Simulation summary

We ran GGA-PBEsol on Ag2As2S3Te3 (Cm) (remark: doubtful: it includes the strain energy of another functional's geometry) and found that its heat of formation is 0.07 eV/atom.

We ran GGA-PBEsol on a two-dimensional structure of PbCl2 (biaxial in-plane strain ε = +1.5%) (remark: without LO-TO splitting) and found that its highest-frequency Γ mode without LO–TO splitting is 178 cm-1.